Simulation summary

1. Ba3MgSe4 (space group Pm-3m): WC (remark: doubtful: it includes the strain energy of another functional's geometry) alloy formation enthalpy from the Fm-3m parent compounds MgSe and BaSe 179.9 meV per atom
2. BaMgSe2 (space group P4/mmm): PET-OMAD-S (machine-learned potential) (remark: doubtful: the cell and its end members may not have kept one structure) alloy formation enthalpy from the Fm-3m parent compounds MgSe and BaSe 284.5 meV per atom